DFT results

SrAu6Si2 in P4/mmm
functional: r²SCAN
electric field gradient Vzz at Sr: -2.07 ×10²¹ V/m²
ηQ(Sr): 0.00
magnitude of the Sr quadrupole coupling constant: 15.2 MHz
highest nuclear quadrupole resonance frequency of strontium: 2.54 MHz
electric field gradient Vzz at Si: 1.46 ×10²¹ V/m²
ηQ(Si): 0.00

Cl₈KNpZn₂ in R3̄
functional: r²SCAN+U
electric field gradient Vzz at K: 0.65 ×10²¹ V/m²
ηQ(K): 0.00
magnitude of the K quadrupole coupling constant: 0.943 MHz
highest nuclear quadrupole resonance frequency of potassium: 0.471 MHz
electric field gradient Vzz at Zn: -4.92 ×10²¹ V/m²
ηQ(Zn): 0.00

MnPuRuSi₂ in I4̄m2
functional: r²SCAN
electric field gradient Vzz at Mn: 1.31 ×10²¹ V/m²
ηQ(Mn): 0.58
magnitude of the Mn quadrupole coupling constant: 10.5 MHz
highest nuclear quadrupole resonance frequency of manganese: 2.97 MHz
electric field gradient Vzz at Ru: 2.21 ×10²¹ V/m²
ηQ(Ru): 0.14

ScMnPt2 in I4/mmm
functional: r²SCAN
electric field gradient Vzz at Sc: -1.13 ×10²¹ V/m²
ηQ(Sc): 0.00
magnitude of the Sc quadrupole coupling constant: 6.01 MHz
highest nuclear quadrupole resonance frequency of scandium: 1.29 MHz
electric field gradient Vzz at Mn: -2.02 ×10²¹ V/m²
ηQ(Mn): 0.00